Calculated properties

HfCuSn in #194 by HSE06 hybrid DFT (remark: without LO-TO splitting) → highest optical phonon frequency at Γ 214 cm-1
Cu₄Cd₂SiGeS₈ in #38 by SevenNet-l3i5 (machine-learned potential) (remark: without LO-TO splitting) → highest optical phonon frequency at Γ 480 cm-1
Ru₃Ni₃GeSi₅ in #99 by HSE06 hybrid DFT (remark: without LO-TO splitting) → highest optical phonon frequency at Γ 427 cm-1
Ta₃Pt₂Ni in #11 by r2SCAN meta-GGA (remark: without LO-TO splitting) → highest optical phonon frequency at Γ 242 cm-1
Zr₆CuAuAl₄ in #139 by DFT (PBEsol) (remark: without LO-TO splitting) → highest optical phonon frequency at Γ 314 cm-1
CaLa2RhO6 in R-3 by DFT (PBEsol) (remark: without LO-TO splitting) → highest optical phonon frequency at Γ 654 cm-1
ordered KBr₀.₅I₀.₅ in #123 by DFT (PBEsol) (remark: without LO-TO splitting) → highest optical phonon frequency at Γ 134 cm-1
LaOs₂Cd₂C in #123 by PET-OMAD-S (machine-learned potential) (remark: without LO-TO splitting) → highest optical phonon frequency at Γ 480 cm-1